Computed values

According to AM05, the (10-10) surface of Sc3Rh4Zn (R-3m) (6.4 Å film) has an electron work function of 3.37 eV.
At the GGA-PBEsol level, an Au_Cu center in palladium copper arsenide Pd6CuAs (C2/m) (1 in 4) shows an average DOS within approximately ±0.4 eV of the Fermi level of 0.795 states/eV per atom.
At the r2SCAN meta-GGA level, a (100)-oriented surface of La-Pd-Sn compound La2Pd2Sn (P4/mbm) (3.9 Å film) shows an E_surf of 1.16 J m-2.
At the HSE06 hybrid DFT level, a Cl_O center (site 4 of 5) in H4Na2NiO10Se2 (P-1) (1 in 20) shows a lattice parameter a of 5.540 Å, a lattice constant b of 6.047 Å, a lattice parameter c of 7.726 Å, a ⟨d_NN⟩ at the dopant site of 2.525 Å and a per-atom volume change ΔV/V_0 of 6.126 %.